Computed values

Task: estimate the PET-MAD-S 1.6 (machine-learned potential) result for triclinic GaKCs$_{3}$I$_{5}$ in P1, no. 1.
Answer: ΔE$_{f}$ -1.56 eV/atom

Task: estimate the r2SCAN+SOC result for monoclinic Al$_{3}$Hf$_{6}$CN$_{2}$ in C2/m, no. 12.
Answer: ΔE$_{f}$ -1.01 eV/atom